Simulation summary

HfO2 [#29], Si incorporated on the Hf sublattice, charge -1, spin 1/2, about C1 symmetry, nucleus: O with 3 Hf at 2.08 to 2.14 Å, 2.6 Å from the atom with the most spin by r2SCAN on HSE06 geometries (remark: the electron may be partly the host's own) -> ¹⁷O NQCC -1.21 MHz, atomic spin population (Voronoi partitioning) 0.049 electrons